First-principles data

formula, space group, system, functional, remark, result
Pd6CuAl2, Fmmm, "(001) surface, 6.1 Å film", DFT-PBEsol, -, electronic DOS in a window of about ±0.2 eV centered on the Fermi energy 0.417 states/eV per atom
Ba4Rh2AuZn (11-20) surface, P-6m2, slab thickness = 4.5 Å, DFT-HSE06, -, electronic DOS in a window of about ±0.2 eV centered on the Fermi energy 0.812 states/eV per atom
La2Pd6Al (10-10) surface, P-3m1, slab thickness = 5.0 Å, HSE12s, -, electronic DOS in a window of about ±0.2 eV centered on the Fermi energy 0.393 states/eV per atom
Mg4Au3Cu, R-3m, -, DFT-HSE06, -, electronic DOS in a window of about ±0.2 eV centered on the Fermi energy 0.246 states/eV per atom
YNb2O6 (010) surface, C2/m, slab thickness = 7.6 Å, DFT-r2SCAN, -, electronic DOS in a window of about ±0.2 eV centered on the Fermi energy 0.193 states/eV per atom
ZrPtPdIn (110) surface, F-43m, slab thickness = 6.9 Å, HSE12+SOC, -, electronic DOS in a window of about ±0.2 eV centered on the Fermi energy 0.324 states/eV per atom
Y3RuGa3Ge2, P-62m, -, WC, -, electronic DOS in a window of about ±0.2 eV centered on the Fermi energy 0.364 states/eV per atom
Pt5Ag (010) surface, Cmmm, slab thickness = 11.8 Å, DFT-HSE06, -, electronic DOS in a window of about ±0.2 eV centered on the Fermi energy 0.681 states/eV per atom
Fe3B (010) surface, Pnma, slab thickness = 6.5 Å, PBEsol+SOC, -, electronic DOS in a window of about ±0.2 eV centered on the Fermi energy 0.850 states/eV per atom; largest on-site spin moment 2.533 Bohr magnetons; maximum absolute site-resolved orbital moment m_orb 0.064 Bohr magnetons
Hf3S2SeTe3, P31m, -, DFT (LDA), -, electronic DOS in a window of about ±0.2 eV centered on the Fermi energy 0.203 states/eV per atom
ordered LaGa0.5Al2.5 (010) surface, Amm2, slab thickness = 9.9 Å, r2SCAN+SOC, doubtful, electronic DOS in a window of about ±0.2 eV centered on the Fermi energy 0.560 states/eV per atom
BaPdCuSi, R3m, -, DFT-r2SCAN, -, electronic DOS in a window of about ±0.2 eV centered on the Fermi energy 0.397 states/eV per atom; average Fermi velocity 6.455 10⁵ m/s
MoRu7 (11-20) surface, P-6m2, slab thickness = 5.4 Å, DFT-r2SCAN, -, electronic DOS in a window of about ±0.2 eV centered on the Fermi energy 1.328 states/eV per atom
La3Sb2S (10-10) surface, P-3m1, slab thickness = 15.3 Å, BEEF-vdW, -, electronic DOS in a window of about ±0.2 eV centered on the Fermi energy 0.536 states/eV per atom
Ca3LaGe2, Pmc21, "(110) surface, 4.2 Å film", vdW-DF2, -, electronic DOS in a window of about ±0.2 eV centered on the Fermi energy 0.762 states/eV per atom
Zr2Zn2GaAl, -, "(11-20) thin film, t ≈ 8 Å, outermost Al atoms replaced with Mg", AM05, -, electronic DOS in a window of about ±0.2 eV centered on the Fermi energy 0.657 states/eV per atom
Zr2TaTe6, C2/m, -, r2SCAN+D3(BJ), -, electronic DOS in a window of about ±0.2 eV centered on the Fermi energy 0.433 states/eV per atom
Ta2Cr (001) surface, I4/mmm, slab thickness = 4.8 Å, DFT-HSE06, -, electronic DOS in a window of about ±0.2 eV centered on the Fermi energy 0.539 states/eV per atom
NbPdSi (10-10) surface, P-62m, slab thickness = 9.2 Å, DFT-HSE06, -, electronic DOS in a window of about ±0.2 eV centered on the Fermi energy 0.351 states/eV per atom
BaIn (010) surface, Cmcm, slab thickness = 12.4 Å, DFT-r2SCAN, doubtful, electronic DOS in a window of about ±0.2 eV centered on the Fermi energy 0.382 states/eV per atom
CaMgAgGa (110) surface, F-43m, slab thickness = 7.3 Å, vdW-DF3-opt2, -, electronic DOS in a window of about ±0.2 eV centered on the Fermi energy 0.575 states/eV per atom
Ca4Mg, I4/m, "(110) surface, 13.6 Å film", DFT-r2SCAN, -, electronic DOS in a window of about ±0.2 eV centered on the Fermi energy 1.290 states/eV per atom
B2 USb (110) surface, -, slab thickness = 13.0 Å, DFT-r2SCAN, -, electronic DOS in a window of about ±0.2 eV centered on the Fermi energy 0.647 states/eV per atom; spin polarisation near the Fermi level 67.00 %; largest on-site spin moment 2.881 Bohr magnetons
BaFeCoP2, I-4m2, -, LDA (VWN), -, electronic DOS in a window of about ±0.2 eV centered on the Fermi energy 0.458 states/eV per atom
Hf2CuZn6 (0001) surface, P-3m1, slab thickness = 11.1 Å, DFT-r2SCAN, -, electronic DOS in a window of about ±0.2 eV centered on the Fermi energy 0.801 states/eV per atom
Ni2Si, P4/nmm, -, DFT-HSE06, -, electronic DOS in a window of about ±0.2 eV centered on the Fermi energy 0.124 states/eV per atom
Sc3HfC2Sb2, P3m1, -, r2SCAN+SOC, -, electronic DOS in a window of about ±0.2 eV centered on the Fermi energy 0.461 states/eV per atom
Mg3Y3RhPd2, P-62m, "(10-10) surface, 6.3 Å film", DFT-PBEsol, doubtful, electronic DOS in a window of about ±0.2 eV centered on the Fermi energy 0.687 states/eV per atom
ZrPt2Si2, P4/nmm, "(100) surface, 7.8 Å film", DFT-HSE06, -, electronic DOS in a window of about ±0.2 eV centered on the Fermi energy 0.323 states/eV per atom
NbWMo, -, "(110) thin film, thickness ≈ 8 Å, indexed as {10-10} in the underlying hexagonal cell, Ta substituted for the outermost W", DFT-r2SCAN, -, electronic DOS in a window of about ±0.2 eV centered on the Fermi energy 0.899 states/eV per atom
FeCoPt, I4mm, -, MS0, -, electronic DOS in a window of about ±0.2 eV centered on the Fermi energy 0.560 states/eV per atom; average Fermi velocity 5.062 10⁵ m/s; spin polarisation near the Fermi level -44.85 %; largest on-site spin moment 3.006 Bohr magnetons
Sc3Ga (0001) surface, P6_3/mmc, slab thickness = 9.8 Å, DFT (LDA), -, electronic DOS in a window of about ±0.2 eV centered on the Fermi energy 1.654 states/eV per atom